Relaxed structures from a DFT study of atomic N adsorbed on Ir(111) precovered with 1.9 (EtCp) per nm²

They can include metastable forms and reference structures, such as a clean host or a free molecule. Learned potentials proposed many of the starting structures, and made any amorphous part.

A slab (C21H27Ir150), relaxed in rev-vdW-DF2 with the first 100 atoms held:
198
Lattice="13.643 0 0 -6.8215 11.8152 0 0 0 30" pbc="T T F"
Ir 1.364 0.788 6
Ir 4.093 0.788 6
Ir 6.821 0.788 6
Ir 9.55 0.788 6
Ir 12.279 0.788 6
Ir 0 3.151 6
Ir 2.729 3.151 6
Ir 5.457 3.151 6
Ir 8.186 3.151 6
Ir 10.914 3.151 6
Ir -1.364 5.514 6
Ir 1.364 5.514 6
Ir 4.093 5.514 6
Ir 6.822 5.514 6
Ir 9.55 5.514 6
Ir -2.729 7.877 6
Ir 0 7.877 6
Ir 2.729 7.877 6
Ir 5.457 7.877 6
Ir 8.186 7.877 6
Ir -4.093 10.24 6
Ir -1.364 10.24 6
Ir 1.364 10.24 6
Ir 4.093 10.24 6
Ir 6.822 10.24 6
Ir 0 0 8.228
Ir 2.729 0 8.228
Ir 5.457 0 8.228
Ir 8.186 0 8.228
Ir 10.914 0 8.228
Ir -1.364 2.363 8.228
Ir 1.364 2.363 8.228
Ir 4.093 2.363 8.228
Ir 6.822 2.363 8.228
Ir 9.55 2.363 8.228
Ir -2.729 4.726 8.228
Ir 0 4.726 8.228
Ir 2.729 4.726 8.228
Ir 5.457 4.726 8.228
Ir 8.186 4.726 8.228
Ir -4.093 7.089 8.228
Ir -1.364 7.089 8.228
Ir 1.364 7.089 8.228
Ir 4.093 7.089 8.228
Ir 6.821 7.089 8.228
Ir -5.457 9.452 8.228
Ir -2.729 9.452 8.228
Ir 0 9.452 8.228
Ir 2.729 9.452 8.228
Ir 5.457 9.452 8.228
Ir 0 1.575 10.456
Ir 2.729 1.575 10.456
Ir 5.457 1.575 10.456
Ir 8.186 1.575 10.456
Ir 10.914 1.575 10.456
Ir -1.364 3.938 10.456
Ir 1.364 3.938 10.456
Ir 4.093 3.938 10.456
Ir 6.822 3.938 10.456
Ir 9.55 3.938 10.456
Ir -2.729 6.301 10.456
Ir 0 6.301 10.456
Ir 2.729 6.301 10.456
Ir 5.457 6.301 10.456
Ir 8.186 6.301 10.456
Ir -4.093 8.665 10.456
Ir -1.364 8.665 10.456
Ir 1.364 8.665 10.456
Ir 4.093 8.665 10.456
Ir 6.821 8.665 10.456
Ir -5.457 11.027 10.456
Ir -2.729 11.027 10.456
Ir 0 11.027 10.456
Ir 2.729 11.027 10.456
Ir 5.457 11.027 10.456
Ir 1.364 0.788 12.684
Ir 4.093 0.788 12.684
Ir 6.821 0.788 12.684
Ir 9.55 0.788 12.684
Ir 12.279 0.788 12.684
Ir 0 3.151 12.684
Ir 2.729 3.151 12.684
Ir 5.457 3.151 12.684
Ir 8.186 3.151 12.684
Ir 10.914 3.151 12.684
Ir -1.364 5.514 12.684
Ir 1.364 5.514 12.684
Ir 4.093 5.514 12.684
Ir 6.822 5.514 12.684
Ir 9.55 5.514 12.684
Ir -2.729 7.877 12.684
Ir 0 7.877 12.684
Ir 2.729 7.877 12.684
Ir 5.457 7.877 12.684
Ir 8.186 7.877 12.684
Ir -4.093 10.24 12.684
Ir -1.364 10.24 12.684
Ir 1.364 10.24 12.684
Ir 4.093 10.24 12.684
Ir 6.822 10.24 12.684
Ir 0.002 0.015 14.907
Ir 8.184 0.004 14.893
Ir 10.92 0.017 14.898
Ir -1.361 2.361 14.918
Ir 1.354 2.35 14.914
Ir 4.09 2.377 14.914
Ir 6.817 2.374 14.903
Ir 9.564 2.357 14.908
Ir -2.722 4.723 14.905
Ir -0.006 4.716 14.902
Ir 2.741 4.716 14.908
Ir 5.456 4.725 14.916
Ir 8.178 4.722 14.905
Ir -4.093 7.096 14.905
Ir -1.365 7.103 14.908
Ir 1.362 7.085 14.893
Ir 4.108 7.076 14.9
Ir 6.812 7.079 14.907
Ir -0.018 9.447 14.899
Ir -5.445 9.45 14.903
Ir -2.728 9.454 14.917
Ir 2.729 9.452 14.89
Ir 5.462 9.451 14.895
Ir -4.076 11.812 14.914
Ir -1.378 11.81 14.906
Ir 2.698 6.324 17.043
Ir 0.034 11.046 17.044
Ir 5.454 10.989 17.044
Ir 2.727 1.574 17.073
Ir 5.458 1.563 17.055
Ir 8.178 1.56 17.065
Ir 1.376 3.946 17.052
Ir 9.532 3.954 17.053
Ir -2.735 6.277 17.055
Ir 0.018 6.305 17.067
Ir 8.208 6.306 17.059
Ir 1.385 8.657 17.066
Ir 4.087 8.688 17.067
Ir 6.813 8.681 17.068
Ir -5.471 11.034 17.05
Ir 2.708 11.01 17.07
Ir 6.85 3.92 17.178
Ir -1.362 3.974 17.178
Ir -4.123 8.649 17.178
Ir 0.02 1.576 17.28
Ir 10.886 1.567 17.256
Ir 4.08 3.922 17.277
Ir 5.462 6.331 17.256
Ir -1.345 8.643 17.258
Ir -2.739 11.044 17.277
C 11.08 2.444 19.245
C -1.377 3.374 19.235
C 6.336 4.232 19.235
C 6.125 5.724 19.245
C -2.201 8.372 19.247
C -3.598 8.935 19.236
C 11.515 1.074 19.296
C 13.003 1.073 19.308
C -0.196 2.44 19.28
C 4.936 3.677 19.278
C 3.975 4.747 19.307
C 4.722 6.035 19.295
C -1.23 9.432 19.296
C -3.378 10.426 19.279
C -1.971 10.722 19.307
H 7.876 1.789 19.533
H -0.028 5.925 19.537
H 7.16 8.819 19.535
H -0.075 0.247 19.744
H 10.935 0.256 19.725
H 4.735 2.688 19.694
H 0.761 2.762 19.695
H 10.128 2.784 19.657
H 2.978 4.671 19.743
H 6.896 6.377 19.657
H 4.305 6.946 19.727
H -2.02 7.377 19.658
H -0.232 9.338 19.726
H -4.134 11.095 19.694
H -1.538 11.624 19.741
H 8.296 4.232 20.094
H -2.358 5.072 20.093
H 9.068 7.238 20.099
C 7.32 3.758 20.304
C -1.46 4.463 20.305
C -4.499 8.321 20.306
C 7.494 2.253 20.464
C -0.243 5.364 20.468
C 7.752 8.921 20.465
H 6.543 1.752 20.706
H 0.664 4.791 20.715
H 7.792 9.996 20.705
H 8.203 2.026 21.275
H -1.654 3.954 21.273
H 6.975 4.178 21.272
H -0.404 6.095 21.276
H -3.964 8.412 21.274
H 7.202 8.421 21.277
